Computed values

Task: estimate the r²SCAN + transition-state theory with a kT/h prefactor result for O vacancy in the vicinity of the a-In3GaZn2O8/a-HfO2 interface (6.4 Å into the amorphous In3GaZn2O8 from interface 1, total charge +2, reaction: H in the O vacancy + H on a nearby anion → the vacancy + H2) (remark: one path at one site in one model; an end point may not be fully relaxed; not checked against measurements).
Answer: log10(k_rev/s⁻¹) with zero-point energy correction at 125 °C 4.3 and log10(k_rev/s⁻¹) with zero-point energy correction at 400 °C 8.1

Q: What does HSE06 + transition-state theory with a kT/h prefactor give for a Si dangling bond back-bonded to three O atoms near the Si(001)/SiO2 interface, model 2 (2.6 Å into the amorphous SiO2 from interface 1, total charge +1, reaction: Si-H + H on an anion → bare Si + H2) (remark: one path at one site in one model; this method missed its lab check)?
A: The log10(k_rev/s⁻¹) with zero-point energy correction at 125 °C is 9.3 and the log10(k_rev/s⁻¹) with zero-point energy correction at 400 °C is 11.0.

Task: estimate the HSE06 + transition-state theory with a kT/h prefactor result for regular Ga-O bonding site near the all-amorphous interface of Al2O3 on InGaZn4O7 (0.3 Å into the amorphous InGaZn4O7 from interface 1, total charge 0, reaction: Ga-O + H2 → Ga-H + H-O) (remark: one path at one site in one model; an end point may not be fully relaxed; the products have a lower arrangement; not checked against measurements).
Answer: log10(k_rev/s⁻¹) with zero-point energy correction at 125 °C 10.2 and log10(k_rev/s⁻¹) with zero-point energy correction at 400 °C 11.5

Q: What does r²SCAN + transition-state theory with a kT/h prefactor give for a Si dangling bond (backed by three N) near the interface of Si3N4 on the polar faces of Al0.25Ga0.75N (5.1 Å into the amorphous Si3N4 from interface 2, the N face, (000-1), of Al0.25Ga0.75N against Si3N4, total charge 0, reaction: Si-H + H′2 → Si-H′ + HH′) (remark: one path at one site in one model; the products have a lower arrangement; not checked against measurements)?
A: The log10(k_rev/s⁻¹) with zero-point energy correction at 125 °C is 6.9 and the log10(k_rev/s⁻¹) with zero-point energy correction at 400 °C is 9.6.

Q: What does r²SCAN + transition-state theory with a kT/h prefactor give for a Si dangling bond (backed by two Si and one Ge) near the interface of HfO2/SiO2 on Si0.75Ge0.25(001) strained to Si (0.4 Å into the Si0.75Ge0.25 from interface 1, the upper (001) face of Si0.75Ge0.25 against SiO2, total charge +1, reaction: Si-H + H in a bond of the channel → bare Si + H2) (remark: one path at one site in one model; the same calculation in HSE06 missed its lab check)?
A: The log10(k_rev/s⁻¹) with zero-point energy correction at 125 °C is 4.9 and the log10(k_rev/s⁻¹) with zero-point energy correction at 400 °C is 8.4.

Task: estimate the HSE06 + transition-state theory with a kT/h prefactor result for O vacancy in the vicinity of the a-InGaZnO4/a-SiO2 interface (3.1 Å into the amorphous InGaZnO4 from interface 2, total charge +1, reaction: H in the O vacancy → the vacancy + H on a nearby anion) (remark: one path at one site in one model; the products have a lower arrangement; not checked against measurements).
Answer: log10(k_rev/s⁻¹) with zero-point energy correction at 125 °C 6.8 and log10(k_rev/s⁻¹) with zero-point energy correction at 400 °C 9.5

Q: What does r²SCAN + transition-state theory with a kT/h prefactor give for a Ge dangling bond with two Ge and one Si back-bond near the SiO2/Si0.25Ge0.75(001) interface, the Si0.25Ge0.75 relaxed (0.5 Å into the Si0.25Ge0.75 from interface 2, total charge +1, reaction: Ge-H + H in a bond of the channel → bare Ge + H2) (remark: one path at one site in one model; the same calculation in HSE06 missed its lab check)?
A: The log10(k_rev/s⁻¹) with zero-point energy correction at 125 °C is 2.6 and the log10(k_rev/s⁻¹) with zero-point energy correction at 400 °C is 7.0.

Q: What does RPBE + transition-state theory with a kT/h prefactor give for an N dangling bond bonded to two Si, close to the interface of Si3N4 on (001) Si (1.6 Å into the amorphous Si3N4 from interface 2, total charge 0, reaction: N• + H2 → N-H + H) (remark: one path at one site in one model; the bonds that change differ from those named; the released atom ends up bonded, not free; a carrier stays in the bands, so the reacting atoms have another charge; not checked against measurements)?
A: The log10(k_rev/s⁻¹) with zero-point energy correction at 125 °C is 8.1 and the log10(k_rev/s⁻¹) with zero-point energy correction at 400 °C is 10.3.

Q: What does HISS + transition-state theory with a kT/h prefactor give for a Si dangling bond (backed by two Si and one O) near the interface of HfO2/SiO2 on Si(001) (0.5 Å into the Si from interface 4, the lower (001) face of Si against SiO2, total charge -1, reaction: Si-H + H in a bond of the channel → bare Si + H2) (remark: one path at one site in one model; the bonds that change differ from those named; the products have a lower arrangement; the same calculation in HSE06 missed its lab check)?
A: The log10(k_rev/s⁻¹) with zero-point energy correction at 125 °C is 3.3 and the log10(k_rev/s⁻¹) with zero-point energy correction at 400 °C is 7.5.

Q: What does HSE06 + transition-state theory with a kT/h prefactor give for O vacancy in the vicinity of the a-In3GaZn2O8/a-Al2O3 interface (5.2 Å into the amorphous Al2O3 from interface 1, total charge +2, reaction: H in the O vacancy + H on a nearby anion → the vacancy + H2) (remark: one path at one site in one model; an end point may not be fully relaxed; may include a change elsewhere in the stack; not checked against measurements)?
A: The log10(k_rev/s⁻¹) with zero-point energy correction at 125 °C is -0.8 and the log10(k_rev/s⁻¹) with zero-point energy correction at 400 °C is 5.1.

Q: What does HSE06 + transition-state theory with a kT/h prefactor give for a C DB (C3≡C•, central C on a top-layer Si site) near the SiO2/4H-SiC interface (polar faces, model 4) (0.9 Å into the 4H-SiC from interface 1, the Si face, (0001), of 4H-SiC against SiO2, total charge 0, reaction: C-H + H2O → C-OH + H2) (remark: one path at one site in one model; the products have a lower arrangement; not checked against measurements)?
A: The log10(k_rev/s⁻¹) with zero-point energy correction at 125 °C is -10.7 and the log10(k_rev/s⁻¹) with zero-point energy correction at 400 °C is -0.8.

Task: estimate the r²SCAN + transition-state theory with a kT/h prefactor result for an O vacancy near the interface of amorphous Al2O3 on bixbyite In2O3(001) (7.3 Å into the bixbyite In2O3 from interface 1, total charge 0, reaction: the O vacancy + H2 → 2 H on its cations) (remark: one path at one site in one model; an end point may not be fully relaxed; may include a change elsewhere in the stack; not checked against measurements).
Answer: log10(k_rev/s⁻¹) with zero-point energy correction at 125 °C -3.3 and log10(k_rev/s⁻¹) with zero-point energy correction at 400 °C 3.6

Task: estimate the HSE06 + transition-state theory with a kT/h prefactor result for an O vacancy near the interface of amorphous Al2O3 on amorphous InGa3Zn2O8 (1.2 Å into the amorphous Al2O3 from interface 1, total charge 0, reaction: the O vacancy + H2 → 2 H on its cations) (remark: one path at one site in one model; the products have a lower arrangement; not checked against measurements).
Answer: log10(k_rev/s⁻¹) with zero-point energy correction at 125 °C 2.3 and log10(k_rev/s⁻¹) with zero-point energy correction at 400 °C 6.9

Q: What does r²SCAN + transition-state theory with a kT/h prefactor give for a silicon dangling bond back-bonded to three oxygen atoms near the interface of SiO2 with Si0.75Ge0.25(001) coherently strained to Si (3.6 Å into the amorphous SiO2 from interface 2, total charge 0, reaction: Si-F + H2O → Si-OH + HF) (remark: one path at one site in one model; the products have a lower arrangement; not checked against measurements)?
A: The log10(k_rev/s⁻¹) with zero-point energy correction at 125 °C is 6.1 and the log10(k_rev/s⁻¹) with zero-point energy correction at 400 °C is 9.1.

Q: What does HSE06 + transition-state theory with a kT/h prefactor give for defect-free O site near the all-amorphous interface of HfO2 on InGaZnO4 (5.7 Å into the amorphous HfO2 from interface 1, total charge +1, reaction: O-H → H on another O, sought towards the channel's middle) (remark: one path at one site in one model; an end point may not be fully relaxed; the path dips below its end; not checked against measurements)?
A: The log10(k_rev/s⁻¹) with zero-point energy correction at 125 °C is 10.9 and the log10(k_rev/s⁻¹) with zero-point energy correction at 400 °C is 11.9.

Q: What does HSE06 + transition-state theory with a kT/h prefactor give for a Ga dangling bond (backed by two As and one O) near the interface of Al2O3 on cation-terminated In0.5Ga0.5As(001) (0.5 Å into the In0.5Ga0.5As from interface 1, the upper cation-terminated (001) face of In0.5Ga0.5As against Al2O3, total charge +1, reaction: Ga-H → bare Ga + H in a nearby bond) (remark: one path at one site in one model; the bonds that change differ from those named; a higher saddle may be missing; not checked against measurements)?
A: The log10(k_rev/s⁻¹) with zero-point energy correction at 125 °C is 1.2 and the log10(k_rev/s⁻¹) with zero-point energy correction at 400 °C is 6.2.